ordered Mg0.4Cd0.6Se0.6S0.4 (Cm)
functional: HSE06 hybrid DFT
remark: doubtful: it includes the strain energy of another functional's geometry
enthalpy of mixing ΔH_mix from the Cm end members Mg2Cd3Se5 and Mg2Cd3S5: 5.926 meV per atom

Mn2CoAl3 (P4/mmm)
functional: MACE-MPA-0 (machine-learned potential)
ΔE_f: -0.41 eV per atom

KNaTiF6 (P312), under biaxial strain of +2% in the (10-10) plane
functional: r2SCAN meta-GGA
unit-cell parameter c: 5.480 Å
volumetric mass density: 2.466 g cm⁻³
mean distance to the closest neighbouring atom: 2.010 Å
shortest F–neighbor distance in the first coordination shell: 1.875 Å
maximum distance from F to its first-shell neighbors: 1.880 Å
relative change in the (10-10) interplanar spacing: -1.742 %

Pb2MgSnS4 (P2/m), on the lattice of Pb2MgSnSe4
functional: HSE06 hybrid DFT
calculated direct gap E_g,dir: 0.690 eV

Fr2SeS2 (Cmc21)
functional: r2SCAN meta-GGA
mean atomic volume: 37.7 A^3/atom

MgTi2Au3 (P4/mmm)
functional: r2SCAN meta-GGA
ΔE_f: -0.49 eV per atom

HfTiAu (P4/nmm)
functional: r2SCAN meta-GGA
volumetric mass density: 12.63 g cm⁻³
mean distance to the closest neighbouring atom: 2.858 Å
lattice parameter along the a axis: 3.151 Å
unit-cell parameter c: 11.21 Å
mean distance d_avg of the 13 nearest atoms from the Au site: 3.011 Å

Y5Ag (P4/mmm)
functional: r2SCAN meta-GGA
electronic DOS in a window of about ±0.2 eV centered on the Fermi energy: 1.512 states/eV per atom
polarization-averaged intraband plasma energy: 3.266 eV
ω_p (basal plane): 3.677 eV
bulk resistivity × MFP, directional mean: 13.83 10⁻¹⁶ Ω m²
(ρλ)_ab: 11.35 10⁻¹⁶ Ω m²
(ρλ)_c: 24.62 10⁻¹⁶ Ω m²